[r2SCAN+D3(BJ)] Sr₂OBr₂ (space group Ibam, orthorhombic) (remark: doubtful): directionally averaged hole effective mass (harmonic mean) = 2.492 m₀
[PBEsol+SOC] Fe₃Sn₂Pb (space group P-6m2, hexagonal): net spin moment = 1.10 μB per atom
[TM] ZnY₃N (space group Pm-3m, cubic), in the unit cell of MgY₃N: theoretical energy gap = 0.00 eV
[AM05] ordered In₀.₂₅Al₀.₇₅P (space group P3m1, trigonal): volume per atom = 21.7 A^3/atom